monoclinic Li5TaO5 (#12) / r2SCAN / maximum phonon frequency 886 cm-1 / highest zone-center longitudinal optical phonon frequency 828 cm-1 / average phonon frequency 391 cm-1 / Debye characteristic temperature from the first moment of the phonon spectrum 750 K / largest gap in the phonon spectrum 28 cm-1 / vibrational energy at 0 K 72.7 meV atom⁻¹
tetragonal Sr2Ti2As2OF2 (#139) / r2SCAN / Sr RMS displacement per axis at 0 K 0.042 angstrom / Ti RMS displacement per axis at 0 K 0.045 angstrom / As RMS displacement per axis at 0 K 0.041 angstrom / O RMS displacement per axis at 0 K 0.058 angstrom / F RMS displacement per axis at 0 K 0.062 angstrom
hexagonal La7Pd3 (#186) / r2SCAN / rms displacement of La along c at 298 K 0.132 angstrom / √⟨u_⊥c²⟩ of La at 298 K 0.135 angstrom / rms displacement of Pd along c at 298 K 0.152 angstrom / √⟨u_⊥c²⟩ of Pd at 298 K 0.132 angstrom
orthorhombic Sr2ZnSb2 (#36) / r2SCAN (remark: signs depend on the cell's orientation) / SHG coefficient d33 -107 pm/V / SHG coefficient d32 15.5 pm/V / SHG coefficient d31 -11.6 pm/V